Relaxed structures from a DFT study of Hf on Al's site next to Mg on Al's site in Al2O3 (R-3c)

They can include metastable forms and reference structures, such as a clean host or a free molecule. Learned potentials proposed many of the starting structures, and made any amorphous part.

A periodic cell (Al74HfMgO114, charge +1, net moment 1 μB), relaxed in HSE06:
190
Lattice="4.7529 10.9763 -4.3267 7.1293 -9.6043 -4.3267 -11.8822 -1.372 -4.3267" pbc="T T T"
O -0.725 -1.479 -11.892
O 1.65 0.114 -11.899
O -0.92 1.374 -11.899
Al -0.002 0.006 -11.055
Al 0.037 -2.725 -10.57
Al -2.378 1.374 -10.573
Al 2.377 1.37 -10.569
O -3.848 -4.155 -9.789
O 5.484 1.261 -9.75
O -1.637 -5.351 -9.707
O 0.922 -4.112 -9.727
O 3.094 -2.851 -9.74
O -1.632 -2.844 -9.721
O -4.019 -1.277 -9.747
O 5.482 -1.255 -9.75
O 0.732 -1.249 -9.73
O -1.456 0.001 -9.736
O 3.299 -0.003 -9.744
O -4.025 1.255 -9.732
O 0.727 1.263 -9.734
O -1.652 2.854 -9.741
O 3.103 2.856 -9.736
O -3.83 4.107 -9.733
O 0.923 4.115 -9.735
O -1.652 5.378 -9.738
Al -4.78 -5.511 -8.864
Al 0.02 -5.487 -8.878
Al -2.377 -1.365 -8.895
Al 2.381 -1.369 -8.899
Al 7.132 -1.363 -8.917
Al -4.759 2.743 -8.89
Al -0.007 2.747 -8.901
Al 4.754 2.74 -8.909
Al -2.373 6.854 -8.889
Al -4.749 -8.235 -8.389
Al -2.338 -4.14 -8.375
Al 2.369 -4.108 -8.412
Al -4.748 0 -8.415
Al -0.006 0.004 -8.413
Al 4.759 -0.01 -8.435
Al 9.514 0.017 -8.42
Al -2.386 4.115 -8.418
Al 2.38 4.121 -8.411
Al -4.757 8.231 -8.399
O -0.922 -9.606 -7.572
O -3.101 -8.347 -7.567
O -5.484 -6.753 -7.557
O -0.727 -6.751 -7.571
O -3.298 -5.487 -7.569
O 1.456 -5.486 -7.566
O -5.476 -4.234 -7.585
O -0.712 -4.229 -7.557
O 4.006 -4.224 -7.566
O -3.105 -2.658 -7.597
O 1.644 -2.628 -7.57
O 6.382 -2.616 -7.594
O -5.64 -1.401 -7.582
O -0.925 -1.371 -7.572
O 3.833 -1.381 -7.588
O 8.593 -1.344 -7.569
O -3.108 -0.123 -7.577
O 1.65 -0.114 -7.578
O 6.405 -0.108 -7.586
O -5.466 1.49 -7.566
O -0.743 1.486 -7.58
O 4.043 1.472 -7.614
O 8.782 1.49 -7.572
O -3.298 2.745 -7.571
O 1.447 2.749 -7.571
O 6.215 2.74 -7.574
O -5.484 4.004 -7.567
O -0.743 4.005 -7.593
O 4.03 4.011 -7.575
O 8.775 4.005 -7.57
O -7.843 5.615 -7.563
O -3.111 5.603 -7.579
O 1.651 5.599 -7.566
O -5.668 6.864 -7.558
O -0.923 6.86 -7.572
O -3.104 8.126 -7.581
Al 2.4 1.366 -6.801
Al -7.132 -6.866 -6.725
Al -2.373 -6.863 -6.723
Al 2.371 -6.86 -6.724
Al -4.739 -2.763 -6.732
Al -0.002 -2.741 -6.725
Al 4.745 -2.747 -6.738
Al 9.579 -2.625 -6.694
Al -7.076 1.431 -6.68
Al -2.389 1.368 -6.737
Al 7.142 1.371 -6.735
Al -4.752 5.485 -6.731
Al -0.012 5.483 -6.745
Al 4.749 5.511 -6.726
Al -2.37 9.607 -6.739
Al 2.376 -9.596 -6.251
Al -2.385 -1.38 -6.259
Al 2.376 -1.395 -6.264
Al 7.118 -1.357 -6.302
Al 4.787 2.741 -6.285
Al -0.038 2.757 -6.267
Al -2.394 6.87 -6.256
Al 2.381 6.888 -6.258
Al -4.753 -5.496 -6.235
Al 0.004 -5.487 -6.238
Al 4.723 -5.474 -6.247
Al -7.085 -1.378 -6.228
Al -9.497 2.77 -6.202
Al -4.735 2.754 -6.249
Al 7.135 6.841 -6.245
O 3.146 2.559 -5.511
O 3.102 -8.117 -5.405
O 0.92 -6.861 -5.407
O 5.66 -6.85 -5.4
O -1.65 -5.601 -5.411
O 3.094 -5.599 -5.401
O 7.849 -5.595 -5.363
O -8.771 -4.009 -5.406
O -4.022 -4.01 -5.41
O 0.729 -4.002 -5.405
O 5.473 -4.009 -5.404
O -6.2 -2.756 -5.409
O 3.299 -2.751 -5.406
O -1.462 -2.744 -5.421
O -8.774 -1.472 -5.434
O -4.024 -1.493 -5.415
O 0.721 -1.486 -5.41
O 5.503 -1.509 -5.424
O -6.386 0.116 -5.385
O -1.68 0.107 -5.418
O 3.155 0.052 -5.44
O 0.862 1.34 -5.446
O -8.586 1.363 -5.414
O -3.837 1.372 -5.409
O 5.69 1.358 -5.418
O -6.383 2.636 -5.388
O -1.671 2.63 -5.407
O -4.033 4.233 -5.407
O 5.47 4.221 -5.399
O 0.603 4.258 -5.422
O -1.508 5.509 -5.408
O 3.361 5.617 -5.421
O 0.732 6.747 -5.395
O 5.517 6.762 -5.397
O 3.105 8.369 -5.408
O 0.92 9.612 -5.415
Mg 2.391 4.156 -4.725
Al 4.742 -8.224 -4.558
Al -2.372 -4.117 -4.568
Al 2.371 -4.12 -4.56
Al -4.742 -0.003 -4.562
Al -0.079 -0.045 -4.587
Al 4.825 -0.047 -4.593
Al -2.4 4.116 -4.567
Al 4.755 8.226 -4.566
Al -9.505 -0.004 -4.548
Al 2.373 -6.859 -4.083
Al 0.001 -2.75 -4.086
Al 4.745 -2.758 -4.089
Al -4.753 -2.748 -4.087
Al -7.12 1.365 -4.062
Al -2.388 1.384 -4.088
Al -0.087 5.498 -4.133
Al 4.746 5.488 -4.087
Hf 2.369 1.41 -3.971
O -0.92 -4.103 -3.267
O -5.475 -1.262 -3.251
O -0.765 -1.271 -3.255
O 1.648 -5.382 -3.239
O 3.832 -4.12 -3.239
O -3.112 -2.857 -3.244
O 1.651 -2.872 -3.242
O 4.031 -1.25 -3.25
O 1.386 -0.137 -3.211
O -3.298 0.007 -3.247
O -5.477 1.262 -3.235
O -0.719 1.261 -3.249
O 4.187 1.274 -3.205
O -3.113 2.859 -3.241
O 1.544 3.01 -3.165
O -0.958 4.137 -3.233
O 3.819 4.147 -3.188
O 1.513 5.546 -3.041
Al -2.396 -1.371 -2.407
Al 2.394 -1.437 -2.366
Al -0.075 2.774 -2.354
Al -0.026 -0.026 -1.899
O 0.923 -1.381 -1.06
O -1.659 -0.099 -1.078
O 0.731 1.476 -1.093

A periodic cell (Al74HfMgO114), relaxed in HSE06:
190
Lattice="4.7529 10.9763 -4.3267 7.1293 -9.6043 -4.3267 -11.8822 -1.372 -4.3267" pbc="T T T"
O -0.727 -1.48 -11.898
O 1.65 0.115 -11.9
O -0.921 1.375 -11.898
Al -0.002 0 -11.058
Al 0.002 -2.743 -10.576
Al -2.378 1.372 -10.574
Al 2.376 1.372 -10.575
O -1.645 -5.364 -9.718
O -3.833 -4.097 -9.708
O 0.92 -4.116 -9.73
O 3.095 -2.852 -9.741
O -1.644 -2.849 -9.734
O -4.019 -1.261 -9.741
O 0.726 -1.257 -9.738
O 5.482 -1.256 -9.743
O -1.456 0.001 -9.738
O 3.297 -0.003 -9.746
O -4.023 1.26 -9.733
O 0.726 1.261 -9.737
O 5.483 1.26 -9.747
O -1.652 2.853 -9.743
O 3.103 2.855 -9.74
O -3.827 4.108 -9.734
O 0.922 4.116 -9.737
O -1.653 5.377 -9.735
Al -4.754 -5.479 -8.885
Al 0 -5.484 -8.887
Al -2.373 -1.373 -8.899
Al 2.376 -1.372 -8.906
Al 7.133 -1.38 -8.898
Al -4.756 2.743 -8.888
Al -0.007 2.749 -8.903
Al 4.752 2.742 -8.908
Al -2.371 6.855 -8.885
Al -4.751 -8.222 -8.391
Al -2.376 -4.118 -8.411
Al 2.37 -4.115 -8.415
Al -4.741 0.002 -8.413
Al -0.004 0.002 -8.419
Al 4.764 -0.013 -8.429
Al 9.509 0.002 -8.414
Al -2.383 4.118 -8.418
Al 2.379 4.123 -8.412
Al -4.759 8.232 -8.399
O -0.923 -9.606 -7.574
O -3.102 -8.346 -7.567
O -0.729 -6.751 -7.57
O -5.486 -6.748 -7.557
O -3.299 -5.484 -7.561
O 1.453 -5.485 -7.567
O -5.487 -4.233 -7.565
O -0.728 -4.228 -7.569
O 4.008 -4.223 -7.564
O -3.094 -2.634 -7.568
O 1.643 -2.631 -7.574
O 6.401 -2.629 -7.577
O -5.636 -1.401 -7.581
O -0.919 -1.368 -7.575
O 3.835 -1.387 -7.591
O 8.587 -1.357 -7.57
O -3.102 -0.114 -7.576
O 1.653 -0.116 -7.585
O 6.404 -0.114 -7.576
O -5.455 1.486 -7.56
O -0.742 1.485 -7.583
O 4.042 1.472 -7.613
O 8.781 1.485 -7.572
O -3.294 2.748 -7.57
O 1.447 2.744 -7.585
O 6.216 2.737 -7.576
O -5.479 4.003 -7.567
O -0.744 4.005 -7.598
O 4.036 4.01 -7.586
O 8.774 4.003 -7.57
O -7.849 5.607 -7.565
O -3.112 5.603 -7.577
O 1.651 5.6 -7.57
O -5.671 6.864 -7.561
O -0.925 6.859 -7.572
O -3.106 8.127 -7.579
Al 2.398 1.37 -6.805
Al -7.129 -6.866 -6.726
Al -2.377 -6.856 -6.728
Al 2.37 -6.859 -6.727
Al -4.735 -2.762 -6.729
Al -0.007 -2.745 -6.735
Al 4.76 -2.748 -6.741
Al 9.507 -2.724 -6.725
Al -7.073 1.428 -6.679
Al -2.385 1.37 -6.735
Al 7.137 1.364 -6.733
Al -4.756 5.489 -6.731
Al -0.013 5.481 -6.722
Al 4.752 5.512 -6.73
Al -2.372 9.606 -6.735
Al -2.387 -1.38 -6.261
Al 2.38 -1.398 -6.27
Al 7.145 -1.379 -6.261
Al 4.781 2.749 -6.28
Al -9.522 2.797 -6.269
Al -0.034 2.757 -6.271
Al 2.385 6.878 -6.257
Al 2.376 -9.601 -6.247
Al -4.756 -5.493 -6.244
Al 0 -5.486 -6.248
Al 4.728 -5.473 -6.248
Al -7.085 -1.379 -6.228
Al -4.733 2.756 -6.245
Al 7.139 6.843 -6.246
Al -2.385 6.864 -6.248
O 3.163 0.051 -5.452
O 0.863 1.332 -5.457
O 3.134 2.585 -5.515
O 3.388 5.607 -5.453
O 3.102 -8.12 -5.404
O 0.921 -6.86 -5.411
O 5.653 -6.854 -5.397
O -1.649 -5.6 -5.412
O 3.096 -5.6 -5.403
O 7.84 -5.593 -5.366
O -8.768 -4.006 -5.408
O -4.023 -4.008 -5.407
O 0.73 -4.003 -5.413
O 5.475 -4.007 -5.402
O -6.201 -2.752 -5.403
O 3.299 -2.752 -5.407
O -1.458 -2.741 -5.42
O -8.776 -1.471 -5.434
O -4.026 -1.488 -5.407
O 0.725 -1.486 -5.413
O 5.501 -1.509 -5.419
O -6.386 0.115 -5.383
O -1.678 0.105 -5.417
O -8.591 1.371 -5.421
O -3.835 1.373 -5.404
O 5.687 1.363 -5.415
O -6.378 2.636 -5.381
O -1.669 2.627 -5.408
O -4.025 4.235 -5.405
O 0.602 4.239 -5.441
O 5.486 4.22 -5.407
O -1.492 5.514 -5.401
O 0.734 6.752 -5.412
O 5.527 6.765 -5.4
O 3.106 8.365 -5.411
O 0.918 9.606 -5.41
Mg 2.368 4.218 -4.661
Al 4.743 -8.23 -4.556
Al -2.371 -4.116 -4.568
Al 2.371 -4.12 -4.564
Al -9.508 0.008 -4.558
Al -4.744 -0.002 -4.557
Al -0.074 -0.042 -4.586
Al 4.83 -0.048 -4.592
Al -2.377 4.129 -4.566
Al 4.754 8.216 -4.562
Al 2.373 -6.861 -4.085
Al 4.75 -2.759 -4.088
Al -4.752 -2.749 -4.083
Al 0.002 -2.748 -4.094
Al -7.126 1.37 -4.069
Al -2.389 1.386 -4.086
Al 0.008 5.48 -4.08
Al 4.742 5.479 -4.088
Hf 2.385 1.417 -3.989
O -0.916 -4.101 -3.277
O -0.762 -1.272 -3.255
O 1.65 -5.381 -3.245
O 3.831 -4.12 -3.24
O -3.108 -2.856 -3.247
O 1.652 -2.869 -3.247
O -5.477 -1.263 -3.246
O 4.03 -1.251 -3.25
O 1.388 -0.129 -3.214
O -3.3 0.006 -3.243
O -5.48 1.26 -3.233
O -0.726 1.255 -3.247
O 4.194 1.263 -3.205
O -3.115 2.859 -3.24
O 1.532 2.955 -3.152
O -0.956 4.128 -3.23
O 3.862 4.109 -3.2
O 1.613 5.446 -3.184
Al -2.395 -1.374 -2.403
Al 2.391 -1.432 -2.368
Al -0.077 2.767 -2.347
Al -0.026 -0.027 -1.899
O 0.922 -1.383 -1.062
O -1.661 -0.105 -1.078
O 0.719 1.47 -1.081

A periodic cell (Al74HfMgO114, charge -1, net moment 1 μB), relaxed in HSE06:
190
Lattice="4.7529 10.9763 -4.3267 7.1293 -9.6043 -4.3267 -11.8822 -1.372 -4.3267" pbc="T T T"
O -0.733 -1.484 -11.899
O 1.646 0.116 -11.909
O -0.919 1.374 -11.898
Al 0.003 -0.004 -11.054
Al 0.006 -2.747 -10.578
Al -2.369 1.374 -10.572
Al 2.376 1.372 -10.586
O 0.722 -1.272 -9.76
O 5.493 1.263 -9.76
O 0.913 4.126 -9.76
O -1.646 -5.366 -9.727
O -3.826 -4.11 -9.731
O 0.92 -4.124 -9.736
O -1.643 -2.855 -9.737
O 3.098 -2.857 -9.739
O -4.009 -1.262 -9.745
O 5.482 -1.256 -9.74
O -1.453 -0.003 -9.74
O 3.298 0.003 -9.74
O -4.009 1.263 -9.728
O 0.728 1.258 -9.74
O -1.648 2.861 -9.739
O 3.101 2.856 -9.74
O -3.83 4.112 -9.731
O -1.656 5.382 -9.736
Al -4.757 -5.477 -8.885
Al 0.003 -5.489 -8.887
Al -2.371 -1.372 -8.896
Al 2.364 -1.374 -8.891
Al 7.126 -1.366 -8.896
Al -4.748 2.74 -8.892
Al 4.76 2.735 -8.891
Al 0.003 2.756 -8.891
Al -2.38 6.858 -8.887
Al -4.75 -8.225 -8.4
Al -2.372 -4.12 -8.413
Al 2.375 -4.124 -8.411
Al -4.742 -0.002 -8.414
Al 0.004 -0.007 -8.408
Al 4.756 0.008 -8.408
Al 9.506 0.007 -8.413
Al -2.384 4.121 -8.411
Al 2.367 4.116 -8.408
Al -4.761 8.232 -8.4
O -0.924 -9.608 -7.582
O -3.1 -8.344 -7.582
O -0.729 -6.751 -7.571
O -5.486 -6.748 -7.565
O -3.296 -5.483 -7.572
O 1.454 -5.497 -7.571
O -5.483 -4.239 -7.568
O -0.726 -4.234 -7.572
O 4.019 -4.227 -7.569
O 1.649 -2.679 -7.567
O -3.095 -2.644 -7.572
O 6.405 -2.629 -7.574
O -5.609 -1.418 -7.583
O -0.932 -1.382 -7.577
O 3.845 -1.391 -7.593
O 8.589 -1.358 -7.572
O 1.614 -0.224 -7.605
O -3.104 -0.116 -7.574
O 6.415 -0.115 -7.577
O -5.452 1.496 -7.565
O -0.752 1.482 -7.593
O 4.14 1.511 -7.605
O 8.782 1.489 -7.572
O -3.295 2.749 -7.569
O 1.374 2.83 -7.605
O 6.248 2.769 -7.567
O -5.474 4.009 -7.567
O -0.769 4.027 -7.567
O 4.034 4.026 -7.593
O 8.786 4.009 -7.571
O -7.847 5.604 -7.568
O -3.112 5.605 -7.571
O 1.644 5.614 -7.577
O -5.672 6.856 -7.565
O -0.929 6.862 -7.572
O -3.107 8.123 -7.571
Mg 2.376 1.372 -6.778
Al -7.127 -6.862 -6.725
Al -2.382 -6.861 -6.727
Al 2.372 -6.861 -6.725
Al -4.734 -2.767 -6.728
Al 0.003 -2.75 -6.733
Al 4.755 -2.742 -6.733
Al 9.515 -2.716 -6.728
Al -7.084 1.403 -6.701
Al -2.377 1.369 -6.733
Al 7.132 1.379 -6.733
Al -4.753 5.492 -6.725
Al -0.008 5.488 -6.733
Al 4.75 5.49 -6.733
Al -2.375 9.609 -6.727
Al 2.375 -9.597 -6.252
Al -4.759 -5.492 -6.252
Al -2.386 -1.386 -6.259
Al 2.38 -1.376 -6.267
Al 7.146 -1.373 -6.259
Al -0.006 2.743 -6.267
Al 4.754 2.75 -6.267
Al 2.368 6.876 -6.259
Al -0.003 -5.495 -6.246
Al 4.736 -5.475 -6.249
Al -7.092 -1.377 -6.241
Al -9.521 2.78 -6.241
Al -4.734 2.752 -6.249
Al 7.126 6.84 -6.249
Al -2.382 6.867 -6.246
O 3.111 -8.117 -5.409
O 0.924 -6.864 -5.412
O 5.66 -6.847 -5.401
O -1.654 -5.6 -5.413
O 3.098 -5.599 -5.405
O 7.845 -5.582 -5.376
O -8.783 -4.022 -5.401
O -4.028 -4.01 -5.411
O 0.721 -4.02 -5.401
O 5.478 -4.009 -5.404
O -6.202 -2.752 -5.401
O -1.466 -2.758 -5.418
O 3.3 -2.762 -5.408
O -8.769 -1.501 -5.416
O -4.024 -1.492 -5.404
O 0.71 -1.512 -5.415
O 5.516 -1.516 -5.41
O 3.213 -0.014 -5.402
O -6.381 0.113 -5.376
O -1.695 0.097 -5.41
O 0.757 1.341 -5.402
O -8.575 1.389 -5.416
O -3.836 1.376 -5.404
O 5.707 1.372 -5.415
O -6.385 2.638 -5.401
O -1.667 2.639 -5.408
O 3.158 2.79 -5.402
O -4.023 4.233 -5.405
O 5.494 4.24 -5.408
O 0.711 4.257 -5.415
O -1.467 5.502 -5.401
O 3.307 5.535 -5.41
O 5.485 6.75 -5.404
O 0.72 6.764 -5.418
O 3.095 8.347 -5.404
O 0.917 9.609 -5.411
Al 4.752 -8.228 -4.56
Al -2.38 -4.121 -4.57
Al 2.369 -4.119 -4.565
Al -9.506 0 -4.611
Al -4.742 -0.002 -4.559
Al -0.075 -0.048 -4.58
Al 4.832 -0.04 -4.58
Al -2.376 4.124 -4.565
Al 2.371 4.205 -4.58
Al 4.744 8.224 -4.559
Al 2.383 -6.857 -4.084
Al -0.008 -2.753 -4.087
Al 4.745 -2.756 -4.086
Al -4.76 -2.746 -4.087
Al -7.126 1.366 -4.073
Al -2.384 1.384 -4.086
Al -0.005 5.499 -4.087
Al 4.766 5.488 -4.086
Hf 2.376 1.372 -3.999
O -0.801 -1.294 -3.257
O 1.655 5.457 -3.257
O 1.651 -5.382 -3.242
O -0.926 -4.115 -3.247
O 3.831 -4.124 -3.24
O -3.119 -2.858 -3.246
O 1.644 -2.886 -3.238
O -5.478 -1.264 -3.246
O 4.04 -1.274 -3.219
O 1.324 -0.203 -3.222
O -3.307 0.007 -3.241
O 4.266 1.249 -3.222
O -5.478 1.265 -3.238
O -0.748 1.255 -3.219
O -3.112 2.861 -3.24
O 1.538 3.071 -3.222
O -0.946 4.136 -3.238
O 3.836 4.136 -3.219
Al -2.406 -1.377 -2.402
Al 2.379 -1.427 -2.374
Al -0.05 2.769 -2.374
Al -0.024 -0.03 -1.914
O -1.66 -0.113 -1.074
O 0.707 1.485 -1.089
O 0.911 -1.39 -1.05

A periodic cell (Al74HfMgO114, charge +1, net moment 1 μB), relaxed in DD-r2SCAN (32.2% exact exchange):
190
Lattice="4.7188 10.8976 -4.2966 7.0782 -9.5354 -4.2966 -11.797 -1.3622 -4.2966" pbc="T T T"
O -0.721 -1.467 -11.808
O 1.637 0.113 -11.816
O -0.911 1.367 -11.819
Al -0.003 0.008 -10.977
Al 0.036 -2.703 -10.495
Al -2.363 1.365 -10.501
Al 2.361 1.36 -10.496
O -3.796 -4.095 -9.692
O 0.912 -4.082 -9.659
O 3.07 -2.831 -9.673
O -3.986 -1.259 -9.674
O 5.444 -1.25 -9.678
O 0.728 -1.238 -9.663
O -1.445 0.006 -9.668
O 3.275 -0.004 -9.676
O -3.997 1.251 -9.665
O 0.724 1.257 -9.668
O 5.446 1.251 -9.68
O -1.64 2.834 -9.677
O 3.081 2.834 -9.67
O -3.806 4.077 -9.666
O 0.915 4.085 -9.669
O -1.641 5.339 -9.672
O -1.63 -5.317 -9.65
O -1.611 -2.811 -9.644
Al -4.729 -5.444 -8.814
Al 0.012 -5.444 -8.816
Al 2.364 -1.359 -8.836
Al 7.082 -1.353 -8.841
Al -2.357 -1.348 -8.824
Al -4.727 2.724 -8.828
Al -0.008 2.728 -8.842
Al 4.72 2.719 -8.846
Al -2.357 6.803 -8.829
Al 2.35 -4.079 -8.354
Al -4.711 0.001 -8.357
Al -0.003 0.005 -8.355
Al 4.727 -0.012 -8.373
Al 9.445 0.017 -8.359
Al -2.372 4.086 -8.364
Al 2.363 4.089 -8.356
Al -4.716 -8.168 -8.336
Al -2.345 -4.097 -8.319
Al -4.726 8.17 -8.34
O 4.015 1.459 -7.562
O -0.915 -9.538 -7.518
O -3.079 -8.283 -7.521
O -5.442 -6.7 -7.513
O -0.725 -6.704 -7.52
O -3.274 -5.446 -7.513
O 1.444 -5.446 -7.513
O -5.44 -4.201 -7.524
O -0.717 -4.198 -7.508
O 3.978 -4.193 -7.514
O -3.077 -2.624 -7.524
O 1.63 -2.611 -7.517
O 6.347 -2.611 -7.535
O -5.597 -1.391 -7.529
O -0.915 -1.356 -7.515
O 3.808 -1.374 -7.534
O 8.533 -1.333 -7.512
O -3.085 -0.115 -7.522
O 1.64 -0.114 -7.526
O 6.36 -0.113 -7.526
O -5.424 1.478 -7.513
O -0.738 1.475 -7.528
O 8.719 1.48 -7.519
O -3.275 2.728 -7.518
O 1.437 2.728 -7.52
O 6.172 2.719 -7.522
O -5.449 3.975 -7.513
O -0.741 3.976 -7.546
O 3.999 3.982 -7.52
O 8.713 3.978 -7.52
O -7.801 5.572 -7.503
O -3.093 5.562 -7.528
O 1.638 5.557 -7.515
O -5.632 6.813 -7.506
O -0.919 6.81 -7.522
O -3.084 8.069 -7.528
Al 2.383 1.354 -6.755
Al -7.078 -6.815 -6.682
Al -2.358 -6.811 -6.677
Al 2.354 -6.809 -6.675
Al -4.704 -2.741 -6.681
Al -0.005 -2.723 -6.679
Al 4.716 -2.727 -6.688
Al -2.373 1.36 -6.688
Al 7.091 1.357 -6.686
Al -4.721 5.445 -6.683
Al -0.013 5.441 -6.714
Al 4.712 5.468 -6.675
Al -2.352 9.537 -6.688
Al 9.497 -2.593 -6.613
Al -7.016 1.414 -6.634
Al 2.359 -9.527 -6.206
Al -4.721 -5.455 -6.198
Al 0.002 -5.448 -6.197
Al 4.692 -5.431 -6.203
Al -7.034 -1.37 -6.184
Al -2.37 -1.371 -6.212
Al 2.359 -1.389 -6.221
Al 7.081 -1.357 -6.231
Al -9.405 2.727 -6.157
Al -4.703 2.734 -6.206
Al -0.039 2.733 -6.229
Al 4.755 2.719 -6.242
Al -2.381 6.823 -6.217
Al 2.36 6.838 -6.214
Al 7.08 6.789 -6.201
O 3.127 2.533 -5.476
O 3.082 -8.058 -5.367
O 0.912 -6.812 -5.37
O 5.625 -6.796 -5.366
O -1.637 -5.561 -5.372
O 3.073 -5.558 -5.364
O 7.804 -5.531 -5.351
O -8.711 -3.983 -5.368
O -3.994 -3.982 -5.37
O 0.723 -3.975 -5.368
O 5.439 -3.978 -5.368
O -6.158 -2.736 -5.369
O -1.451 -2.724 -5.378
O 3.275 -2.733 -5.367
O -8.713 -1.462 -5.397
O -3.996 -1.48 -5.371
O 0.717 -1.477 -5.371
O 5.464 -1.499 -5.383
O 3.136 0.046 -5.402
O -1.669 0.106 -5.378
O -8.52 1.342 -5.374
O 0.855 1.328 -5.409
O 5.65 1.347 -5.379
O -3.811 1.364 -5.368
O -6.34 2.617 -5.351
O -1.659 2.611 -5.371
O -4.008 4.201 -5.369
O 0.595 4.225 -5.394
O 5.426 4.189 -5.36
O -1.507 5.465 -5.38
O 3.323 5.573 -5.373
O 0.72 6.699 -5.361
O 5.47 6.712 -5.356
O 3.08 8.307 -5.369
O 0.912 9.542 -5.373
O -6.337 0.113 -5.345
Mg 2.371 4.103 -4.704
Al -0.08 -0.048 -4.555
Al 4.795 -0.048 -4.56
Al 4.711 -8.162 -4.526
Al -2.356 -4.088 -4.536
Al 2.353 -4.091 -4.527
Al -9.438 -0.008 -4.512
Al -4.707 -0.003 -4.526
Al -2.391 4.082 -4.535
Al 4.715 8.166 -4.53
Al 2.356 -6.81 -4.055
Al -4.72 -2.727 -4.058
Al -0.001 -2.733 -4.057
Al 4.713 -2.739 -4.058
Al -2.371 1.372 -4.059
Al 4.704 5.449 -4.053
Al -0.111 5.457 -4.141
Al -7.067 1.355 -4.033
Hf 2.354 1.387 -3.94
O 1.633 -5.346 -3.215
O -0.915 -4.077 -3.239
O 3.804 -4.091 -3.217
O 1.636 -2.854 -3.218
O -3.092 -2.838 -3.218
O -5.437 -1.254 -3.225
O -0.763 -1.264 -3.231
O 4 -1.242 -3.226
O 1.371 -0.145 -3.187
O -3.274 0.007 -3.221
O -5.437 1.254 -3.21
O -0.712 1.253 -3.228
O 4.164 1.263 -3.183
O -3.09 2.838 -3.217
O -0.946 4.111 -3.218
O 3.792 4.108 -3.166
O 1.537 2.986 -3.148
O 1.519 5.506 -3.084
Al -2.38 -1.362 -2.387
Al 2.374 -1.431 -2.347
Al -0.071 2.758 -2.344
Al -0.027 -0.026 -1.885
O -1.647 -0.097 -1.07
O 0.728 1.471 -1.089
O 0.913 -1.372 -1.05
